{"formula": "monoclinic FrLuF4", "sg": "C2/c", "xc": "DFT-r2SCAN", "energy separation between the two highest valence bands [eV]": 0.00}
{"formula": "monoclinic RaIr4S8", "sg": "C2/m", "xc": "DFT-r2SCAN", "energy separation between the two highest valence bands [eV]": 0.18}
{"formula": "triclinic CsB9H14", "sg": "P-1", "xc": "DFT-r2SCAN", "energy separation between the two highest valence bands [eV]": 0.00}
{"formula": "rhombohedral Na3Li3MgBr8", "sg": "R-3m", "xc": "r²SCAN+rVV10", "energy separation between the two highest valence bands [eV]": 0.00}
{"formula": "orthorhombic Ca2TaN3", "sg": "Cmc21", "xc": "DFT-r2SCAN", "energy separation between the two highest valence bands [eV]": 0.07}
{"formula": "rhombohedral Cs2Ca(TeO3)2", "sg": "R-3m", "xc": "DFT-r2SCAN", "energy separation between the two highest valence bands [eV]": 0.01}
{"formula": "tetragonal RbLiMgPo2", "sg": "I-4m2", "xc": "r²SCAN+rVV10", "energy separation between the two highest valence bands [eV]": 0.11}
{"formula": "Cs3Li2Br5", "sg": "Imm2", "xc": "r²SCAN+rVV10", "energy separation between the two highest valence bands [eV]": 0.13}
{"formula": "monoclinic Tl3Sr2PaS6", "sg": "C2/m", "xc": "r²SCAN+rVV10", "energy separation between the two highest valence bands [eV]": 0.46}
{"formula": "KTl3In2Cl6", "sg": "C2/m", "xc": "r²SCAN+rVV10", "energy separation between the two highest valence bands [eV]": 0.24}
{"formula": "tetragonal RbKMgCl4", "sg": "I4mm", "xc": "r²SCAN+rVV10", "energy separation between the two highest valence bands [eV]": 0.00}
{"formula": "monoclinic K(H3PO4)(H2PO4)", "sg": "P21/c", "xc": "DFT-r2SCAN", "energy separation between the two highest valence bands [eV]": 0.00}